Computed values

When a lead atom occupying a nickel lattice site (Pb_Ni) in NiWO4 in P2/c, monoclinic (1 out of 4) is calculated with r2SCAN (remark: not the ground state), the net spin moment of the cell is 6 μB and the largest spin moment on one atom is 1.705 μB. When an iron atom occupying an indium lattice site (Fe_In) in wolframite-type InVO4 in P2/c, monoclinic (1 out of 4) is calculated with r2SCAN+rVV10, the net spin moment of the cell is 5 μB and the largest spin moment on one atom is 3.923 μB. We ran PBEsol on O substituting for F (next to 8 F, 1 La, 1 Na and 2 Sr) in NaSrLaF6 in P3 (16.7% O) and found that its net spin moment of the cell is 1 μB and its largest spin moment on one atom is 0.872 μB. We ran HSE06 on Mn3Pt12Ga in P4/mmm, tetragonal (remark: doubtful) and found that its net spin moment of the cell is 15.56 μB.